Computed values

ZrIn<sub>4</sub> (space group #63) by r²SCAN => enthalpy of formation -0.20 eV atom⁻¹
ScVCO<sub>2</sub> (space group #156) by r2SCAN+rVV10 => enthalpy of formation -1.87 eV atom⁻¹
cubic RbSnI<sub>3</sub> by r²SCAN => enthalpy of formation -0.98 eV atom⁻¹
La<sub>5</sub>PtSi<sub>4</sub> (space group #63) by r²SCAN => enthalpy of formation -0.89 eV atom⁻¹
YCuAs<sub>2</sub> (space group #129), ISPIN = 1 by r²SCAN => enthalpy of formation -0.93 eV atom⁻¹
K2Tl4(CO3)3 (space group Cm) by r²SCAN => enthalpy of formation -1.43 eV atom⁻¹
Sc<sub>2</sub>RuGa (space group #225) by GGA-PBE => enthalpy of formation -0.59 eV atom⁻¹
BaLaScHfO<sub>6</sub> (space group #146) by HSE => enthalpy of formation -3.53 eV atom⁻¹
TiBr<sub>4</sub> (space group #13), ISPIN = 1 by GGA-PBE => enthalpy of formation -1.19 eV atom⁻¹; vs observed: TiBr4 (Pa-3): formation enthalpy = -618 kJ/mol, or -1.28 eV/atom (298.15 K)
Cr<sub>4</sub>GeS<sub>8</sub> (space group #216) by r²SCAN => enthalpy of formation -0.88 eV atom⁻¹
Y<sub>3</sub>NiAl<sub>5</sub> (space group #189) by r²SCAN => enthalpy of formation -0.60 eV atom⁻¹
Rb<sub>2</sub>MnCl<sub>6</sub> (space group #164) by GGA-PBE => enthalpy of formation -1.45 eV atom⁻¹
PbS2O7 (space group C2/c) by GGA-PBE => enthalpy of formation -1.30 eV atom⁻¹
LiPbCl3 (space group Pnma) by r2SCAN+rVV10 => enthalpy of formation -1.68 eV atom⁻¹
Cr(OH)F<sub>2</sub>·H<sub>2</sub>O (space group #36) by r2SCAN+U+rVV10 => enthalpy of formation -1.88 eV atom⁻¹
YCuS<sub>2</sub> (space group #14) by r2SCAN+D4 => enthalpy of formation -1.62 eV atom⁻¹